With r²SCAN with HSE06 band edges, we obtain for boron substituting for germanium (BGe) in ordered Ge0.25Si0.75 in P-4m2 (Δμ at the growth limit of lowest defect ΔHf) a formation energy with Fermi level at valence band top (charge 0) of 1.10 eV and a formation energy with Fermi level at valence band top (charge -1) of 1.12 eV.

With r²SCAN+rVV10 with HSE06 band edges, we obtain for oxygen substituting for sulfur (OS) in barium disulfide in C2/c (remark: further charges may be stable) a unpaired electrons (charge +1) of 1 and a unpaired electrons (charge 0) of 0.00.

Calculations on antisite strontium on the potassium sublattice (SrK) in KSrCoH6 in F-43m with hybrid DFT (HSE06) (remark: further charges may be stable) yield a transition level above valence band (+1/0) of 4.05 eV and a transition level below conduction band (+1/0) of 0.33 eV.

With r²SCAN with HSE06 band edges, we obtain for Be on B's site in Ba3Al(BO3)3 in R-3 a zero phonon line (electron capture at charge 0) of 4.93 eV, a relaxation energy (electron capture at charge 0) of 1.38 eV, a mean phonon energy (electron capture at charge 0) of 67 meV, a lower bound on the Huang Rhys factor (electron capture at charge 0) of 20.5, a classical barrier to nonradiative capture (electron capture at charge 0) of 2.30 eV and an emission peak if radiative (electron capture at charge 0) of 3.56 eV.

With DFT (r2SCAN), we obtain for the (10-1) surface plane of molybdenum diarsenide in C2/m (outermost layer As, subsurface As and Mo) a surface energy of 0.96 J/m².

Calculations on the hydrogen interstitial (H_i) in Rb2Cd(SeO3)2 in R-3m with hybrid DFT (HSE06) yield a transition level above valence band (+1/-1) of 3.47 eV and a transition level below conduction band (+1/-1) of 1.98 eV.

With r²SCAN with HSE06 band edges, we obtain for Si on Al's site in BaAl4S7 in Pmn21 (site 4b at 0.12 0.67 0.4, in the growth that favours it most) a formation energy with Fermi level in mid gap of 0.32 eV.

With r²SCAN+rVV10, we obtain for the (0001) surface of La3TiBi5 in P63/mcm (ending in La3Bi3 over TiBi2) a work function of 3.44 eV.

Calculations on the germanium-phosphorus pair (GeSi–PSi) in β-trisilicon tetranitride in P63/m with hybrid DFT (HSE06) yield a binding energy (positive if they attract) (Fermi level at the valence band's top) of 0.06 eV, a binding energy (positive if they attract) (Fermi level at mid-gap) of 0.06 eV and a binding energy (positive if they attract) (between neutral defects) of 0.20 eV.

Calculations on a randomly substituted solid solution of Ta0.75Sc0.25B2 in P6/mmm with DFT (r2SCAN) yield a mixing energy of -96.6 meV/atom, an interaction parameter of -1.546 eV per shared site, a density of 10.13 g/cm³ and a volume above Vegard's law of -1.4 %.

Calculations on a neutral Te vacancy in Bi2O2(TeO3) in Aem2 (Te-rich) with r²SCAN+rVV10 yield a defect formation energy of 5.25 eV.

With r²SCAN+rVV10, we obtain for the (010) surface plane of SrNi(CN)4·5H2O in C2/m (outermost layer 2 H, subsurface 2 H and 2 N) a surface energy of 0.41 J/m².

With DFT (r2SCAN), we obtain for a self-trapped hole in YF3 in P63/m a trapping energy of 1.77 eV, a level above valence band of 4.67 eV, a distortion energy of 2.90 eV and a hopping barrier of 0.25 eV.

With r²SCAN with HSE06 band edges, we obtain for Ba on Rb's site in RbHfF5 in Cmce (in the growth that favours it most) (remark: further charges may be stable) a formation energy with Fermi level in mid gap of -1.68 eV.

Calculations on the tin-oxygen pair (Sn_Hf–O_i) in monoclinic hafnium(IV) oxide in P21/c with DFT (r2SCAN) yield a binding energy (positive if they attract) (Sn_Hf(0) + O_i(+2) → Sn_Hf–O_i(+2)) of 0.11 eV, a binding energy (positive if they attract) (Sn_Hf(0) + O_i(+1) → Sn_Hf–O_i(+1)) of 0.07 eV, a binding energy (positive if they attract) (Sn_Hf(0) + O_i(0) → Sn_Hf–O_i(0)) of -0.01 eV and a binding energy (positive if they attract) (Sn_Hf(0) + O_i(-2) → Sn_Hf–O_i(-2)) of 0.06 eV.

With DFT (r2SCAN), we obtain for the (110) surface plane of Zr8C2N in C2/m (outermost layer N, subsurface Zr and, on the other side, outermost layer Zr, subsurface Zr and Zr) a mean surface energy of 2.14 J/m² and a mean tensile surface stress averaged over directions of 1.9 N/m.